(100)-oriented TaFe$_{2}$Pt surface (I$\bar{4}$m2, No. 119), 5.6 Å film by optB88-vdW → average DOS within approximately ±0.2 eV of the Fermi level 1.172 states/eV per atom, near-E$_{F}$ spin polarization -43.19 %, highest spin moment of any atom 2.772 Bohr magnetons
Ru$_{2}$Al$_{3}$Ga (C2, No. 5) by PET-OMat-S+D3(BJ) (machine-learned potential) → formation enthalpy -0.62 eV/atom
cobalt(II) selenide (CoSe) (P$\bar{3}$m1, No. 164), neutral Co interstitial, 36-atom cell, Co-rich by rVV10 → E$_{form}$ 1.09 eV
Au$_{5}$AgSb (P4/mmm, No. 123), neutral Au-on-Ag antisite, 28-atom cell, from the pure elements by MS-B86bl (remark: doubtful: it includes the strain energy of another functional's geometry) → E$_{form}$ 0.16 eV
lanthanum orthoantimonate (LaSbO$_{4}$) (C2/c, No. 15), (001) face, 4.1 Å film by HSE06 → IP 6.38 eV
Y$_{5}$Ge$_{3}$O (P6$_{3}$/mcm, No. 193), substitutional Cl on the O site, 1 in 4 by optB86b-vdW → average DOS within approximately ±0.4 eV of the Fermi level 0.494 states/eV per atom
(110)-oriented MgNbCo$_{2}$ surface (Fm$\bar{3}$m, No. 225), 8.4 Å film by r²SCAN → calculated energy gap 0.00 eV
Ag$_{5}$Al$_{3}$ (R3m, No. 160), substitutional Cd on the Ag site (site 4 of 5), 1 in 20 by MS1 (remark: doubtful: it includes the strain energy of another functional's geometry) → substitutional energy 0.09 eV
Ca$_{2}$RuPt$_{3}$Si$_{4}$ (P$\bar{4}$m2, No. 115), neutral missing Pt atom (4-fold site), 40-atom cell by r²SCAN → avg. 1NN radial relaxation around the defect (+ outward, − inward) -0.124 Å, largest host-atom relaxation distance 0.145 Å
Ag$_{4}$Zn$_{2}$Al (Cmmm, No. 65) by r²SCAN → lattice parameter along the a axis 6.908 Å, unit-cell parameter b 8.268 Å, lattice parameter c 4.157 Å
CaCuAs (P$\bar{6}$m2, No. 187), neutral interstitial O, 24-atom cell by TASK → average DOS within approximately ±0.4 eV of the Fermi level 0.195 states/eV per atom
Ba2In6Sn (P-3m1), (11-20) surface, 13.5 Å film by r²SCAN → surface energy per unit area 0.51 J m⁻²
Hf$_{2}$ZnC (R$\bar{3}$m, No. 166) by PBEsol → average DOS within approximately ±0.4 eV of the Fermi level 0.403 states/eV per atom
Fe7Co2 (P-3m1), (10-10) surface, 3.4 Å film by r²SCAN → net magnetic moment μ 2.74 Bohr magnetons per atom
Ti5MnRh4 (P4/mmm) by PET-OMat-S (machine-learned potential) → Voigt–Reuss–Hill shear modulus 53.80 GPa, aggregate Young's modulus Y (VRH) 146.8 GPa, c$_{11}$ 265.3 GPa, c$_{12}$ 114.3 GPa, c$_{13}$ 160.4 GPa, c$_{33}$ 228.1 GPa
TiMoGe4 (C2/m), Zr substituting for Ti, 1 in 6 by optB88-vdW (remark: doubtful: it includes the strain energy of another functional's geometry) → substitutional energy -0.21 eV
Hf$_{4}$PtS$_{10}$ (C2/m, No. 12) by rVV10 → volume 22.1 Å³/atom
Th$_{2}$Al$_{2}$C$_{3}$ (Pnnm, No. 58) by r2SCAN+SOC → average DOS within approximately ±0.4 eV of the Fermi level 0.140 states/eV per atom
RhPt (I4$_{1}$/amd, No. 141) by r2SCAN+SOC → average DOS within approximately ±0.2 eV of the Fermi level 1.601 states/eV per atom, Fermi-surface average of v$_{F}$ 3.454 10⁵ m/s
MnNi$_{2}$S$_{6}$ (C2/m, No. 12), sheet, 2 layers by r2SCAN+rVV10 → highest spin moment of any atom 3.033 Bohr magnetons
Ag$_{3}$Al$_{5}$ (P3m1, No. 156), substitutional Zn on the Ag site (site 2 of 6), 5.56% Zn by r2SCAN+SOC → average DOS within approximately ±0.4 eV of the Fermi level 0.335 states/eV per atom
ZrTiO4 (Pmc21) by r²SCAN → volume 13.0 Å³/atom
SrCaAs$_{2}$P$_{4}$ (P1, No. 1) by r²SCAN → bulk elastic modulus 50 GPa
Ca$_{3}$Cu$_{6}$As$_{3}$Sb$_{2}$P (P31m, No. 157) by AM05 → average DOS within approximately ±0.4 eV of the Fermi level 0.575 states/eV per atom
La$_{2}$Ni$_{2}$SbP (P$\bar{6}$m2, No. 187), substitutional Au on the Ni site (next to 3 Sb), 1 in 8 by WC → average DOS within approximately ±0.4 eV of the Fermi level 0.636 states/eV per atom
Au$_{2}$AsPO$_{8}$ (P$\bar{4}$, No. 81) by DD-RSH-CAM → calculated energy gap 4.67 eV
Na4NpO5 (I4/m), neutral O vacancy (5-fold site), 30-atom cell by PBEsol → largest host-atom relaxation distance 0.294 Å
InBi$_{4}$Te$_{7}$ (P$\bar{3}$m1, No. 164) by rev-vdW-DF2 → average DOS within approximately ±0.4 eV of the Fermi level 0.225 states/eV per atom
Ga4N3As (Pm), neutral N vacancy (site 4 of 6), 32-atom cell, from the pure elements by WC (remark: doubtful: it includes the strain energy of another functional's geometry) → E$_{form}$ 3.11 eV
TlNiGaF6 (P312), (11-20) surface, 7.8 Å film by HISS → highest spin moment of any atom 1.818 Bohr magnetons
Ti$_{6}$NbBi (Amm2, No. 38) by PBEsol → average DOS within approximately ±0.4 eV of the Fermi level 1.224 states/eV per atom, Voigt–Reuss–Hill shear modulus 39.16 GPa, aggregate Young's modulus Y (VRH) 105.7 GPa, VRH Poisson's ratio 0.349, longitudinal sound velocity v$_{l}$ (polycrystalline) 4.923 km/s, polycrystalline shear wave velocity 2.369 km/s
(11$\bar{2}$0)-oriented In$_{3}$GaP$_{2}$Sb$_{2}$ surface (R3m, No. 160), 10.8 Å film by PBEsol → IP 4.82 eV